Simulation summary

formula & case & functional & distance H···O (to the nearest acceptor that the O-H faces) [Å] & distance O···O (to the nearest acceptor that the O-H faces) [Å] & angle O-H···O (to the nearest acceptor that the O-H faces) [degrees] \\
\hline
C-type yttrium oxide & Ge–H complex (Ge_Y–H_i), charge +2, C1 symmetry, atom: the defect's H, with 1 O and 3 Y as neighbours & r2SCAN meta-GGA & 1.79 & 2.61 & 139 \\